niobium monoxide [Pm3̄m, #221] (biaxial ε∥ = +2%, (110) plane) was studied in PBEsol+DMFT, where its largest persistent d-electron local moment in the paramagnet equals 0.141 μB, its maximum short-time (τ = 0) d-shell moment equals 1.589 μB and its quasi-particle mass in units of the bare band mass equals 1.144.
ordered Si₀.₃Ge₀.₇ [R3m, #160] (+2% biaxial strain parallel to (0001), zero out-of-plane strain) was studied in PET-OMat-S (machine-learned potential), where its total energy per atom referenced to zero strain equals 9.195 meV per atom and its mean in-plane stress (negative in compression) equals 3.061 GPa.
ScPtCo₄ [F4̄3m, #216] was studied in SevenNet-l3i5 (machine-learned potential), where its K0 equals 169 GPa.
Within PBEsol, Ba₂TiSnSe₆ [Fm3̄m, #225] is found to have an arithmetic mean of the Voigt and Reuss shear moduli of 21.77 GPa, a VRH Young's modulus of 57.63 GPa, an elastic stiffness constant C11 of 93.76 GPa, an elastic stiffness constant C12 of 34.66 GPa, an elastic stiffness constant C44 of 17.72 GPa and a ν_VRH of 0.323.
Within LC-ωPBE, Lu₄S₄TeSe [C2/m, #12] (remark: doubtful: it includes the strain energy of another functional's geometry) is found to have an enthalpy of mixing ΔH_mix from the Immm end members Lu₂S₂Se and Lu₂S₂Te of 13.03 meV per atom.
Within GFN1-xTB (tight binding), Al₃P₂As [P3m1, #156] is found to have a V/N of 21.5 Å^3/atom.
Within r2SCAN, CaZn₂As₂ [P3̄m1, #164] (-3% biaxial strain parallel to (0001), zero out-of-plane strain) is found to have a conduction-band effective mass of 0.30 m_0.
Within HSE06, CdZn₃Se₂Te₂ [Pm, #6] (biaxial ε∥ = -3.6%, (010) plane) is found to have a V/N of 26.3 Å^3/atom.